DFT results

Compound; Space group; Case; Method; Remark; Result
Hf3Au2Al; Fd-3m; neutral Al-site vacancy (VAl), 24-atom cell, μi = μi(pure element); r2SCAN; -; defect formation energy 2.38 eV
Sb2SSe2; R3m; -; PET-OMat-S+D3(BJ) (machine-learned potential); -; lowest optical phonon at the zone centre (negative if imaginary) 53.20 cm⁻¹
(0001)-oriented La2Pd6P surface; R-3m; 11.3 Å slab; r²SCAN+SOC; -; density of states within about 0.2 eV of the Fermi level 0.350 states/eV per atom
(110)-oriented WFePt2 surface; P4/mmm; 3.8 Å slab; r2SCAN; doubtful; spin polarisation near the Fermi level -23.53 %
Ba6CaMg; I4/mmm; (100) surface, 15.9 Å film; HSE12s; -; calculated band gap 0.00 eV
Co2NiCuAl4; P4mm; Mn-for-Ni substitution (MnNi), site fraction 1/4; r2SCAN; doubtful; substitution energy 1.15 eV
Pt2NiAgCu8; P2/m; neutral C interstitial defect (C_i), 24-atom cell, μi = μi(pure element); PET-OMat-S (machine-learned potential); -; defect formation energy 1.48 eV
In4GaB3Sb8; P3m1; -; PBEsol; -; volume 26.9 Å³/atom
Ba3ZnN2O; P4/mmm; -; r2SCAN; -; volume 22.1 Å³/atom
(11-20)-oriented Sr2RhGa surface; R3m; 10.7 Å slab; MGGAC; -; density of states within about 0.2 eV of the Fermi level 0.672 states/eV per atom
Ca2Pd9Bi; P4/mmm; neutral Ca vacancy, 24-atom cell; PBEsol; -; density of states within about 0.4 eV of the Fermi level 0.782 states/eV per atom
Ca3Mg2Zn2; -; (100) film, about 11 Å thick (on the ordered crystal's own axes), with Cd for the outermost Mg; HSE06; -; density of states within about 0.2 eV of the Fermi level 0.631 states/eV per atom
V2CSi; P63/mmc; neutral C antisite on the Si site (C_Si), 32-atom cell, μi = μi(pure element); r2SCAN; -; defect formation energy 2.66 eV
Ag3HfF7; Cm; -; SevenNet-l3i5 (machine-learned potential); -; bulk modulus 25 GPa
CaGa2SiN4; I-42m; -; PBEsol; -; mean electron mass 0.23 m_e
AgHg2GaSe2S2; Fmm2; -; r2SCAN; -; energy of formation -0.40 eV/atom